1. ScLuAl₂O₆ (scandium lutetium aluminum oxide) (#164), substitutional chlorine on the oxygen site (Cl_O) (site 1 of 3), 1 in 18: SevenNet-0 (machine-learned potential) substitution energy 4.5 eV
2. magnesium metagermanate (#155): PBEsol mean electronic relative permittivity 3.808
3. hcp Y (P63/mmc), (10-11) surface, 10.9 Å film: PBE (remark: doubtful: it includes the strain energy of another functional's geometry) surface energy 1.0 J/m²
4. MnPdGe (manganese palladium germanide) (#189), (10-10) face, 4.0 Å film: LDA mean distance to the nearest neighbour 2.520 Å, distance between the film's outermost nuclei 2.306 Å, shortest distance between two atoms 2.452 Å
5. Zr2GeSiO8 (I-4), neutral Zr vacancy (site 1 of 2), 24-atom cell, from the pure elements: RPBE (remark: doubtful: it includes the strain energy of another functional's geometry) defect formation energy 15.9 eV
6. ordered Hf₀.₅Ti₀.₅SnS₄ (#12): PBEsol mean distance from Ti to its 6 nearest neighbours 2.444 Å, mean distance from Hf to its 6 nearest neighbours 2.540 Å
7. In6Ga6AsP2Sb9 (P1): r²SCAN energy of formation -0.3 eV per atom
8. ordered ZnS₀.₅Se₀.₅ (#156): HSE06@PBE computed band gap 2.6 eV
9. tetragonal strontium hafnate, substitutional nitrogen on the oxygen site (N_O) (6-fold site), 1 in 18: SevenNet-0 (machine-learned potential) substitution energy 4.9 eV
10. W2Mo2Se6TeS, sheet: PBE mean distance to the nearest neighbour 2.514 Å, height between the outermost atoms 3.615 Å, lattice constant a 6.647 Å, lattice constant b 11.53 Å, mean distance from Te to its 3 nearest neighbours 2.720 Å, mean distance from S to its 3 nearest neighbours 2.414 Å
11. Zr₃CN (#161), neutral carbon vacancy (V_C), 30-atom cell, from the pure elements: SCAN (remark: doubtful: it includes the strain energy of another functional's geometry) defect formation energy 1.7 eV
12. Co (Fm-3m), (111) surface, 18.0 Å film: PBEsol surface energy 2.4 J/m² [measured: Co (Fm-3m): mean surface energy = 2.282 J/m² (high temperature, near melting point)]
13. CdZnSiO4 (Imma): r²SCAN energy of formation -2.0 eV per atom
14. rhombohedral antimony selenide, 2D form, 3 layers: r2SCAN+D3(BJ) cleavage energy 0.3 J/m²
15. MoAsF (#160): PBE+D3(BJ) shear modulus (Hill average) 31.18 GPa, Young's modulus (Hill average) 78.97 GPa, elastic constant C11 196.5 GPa, elastic constant C12 44.11 GPa, elastic constant C13 21.24 GPa
16. intermetallic TiCd(100) slab (#129), 7.2 Å film: r²SCAN (remark: doubtful: it includes the strain energy of another functional's geometry) surface energy 1.6 J/m²
17. WC-type molybdenum mononitride(11-20) slab, 10.0 Å film: r²SCAN surface energy 2.0 J/m²
18. InGa₂As₃ (indium gallium arsenide) (#36), (010) face, 10.6 Å film: HSE06@PBE computed smallest direct gap 1.447 eV
19. CaIrS₂O (#63): SevenNet-l3i5 (machine-learned potential) transverse speed of sound in a polycrystal 2.219 km/s, elastic Debye temperature 288.3 K
20. Ti4Si3Ge (Fmmm), Sb substituting for Ge, 1 in 4: PBE density of states within about 0.4 eV of the Fermi level 0.665 states/eV per atom
21. CoCuGe₂ (cobalt copper germanide) (#31), (100) face, 3.5 Å film: PBEsol density of states within about 0.2 eV of the Fermi level 1.007 states/eV per atom
22. bridgmanite (magnesium metasilicate) (#62), (001) face, 7.1 Å film: LDA electron affinity 3.5 eV
23. Ta3NbSi4C8 (I-4m2), neutral Si vacancy, 32-atom cell, from the pure elements: PET-OMat-S (machine-learned potential) defect formation energy 2.2 eV
24. Au3Cu (P4/mmm), Cd substituting for Cu, 1 in 8: LDA density of states within about 0.4 eV of the Fermi level 0.280 states/eV per atom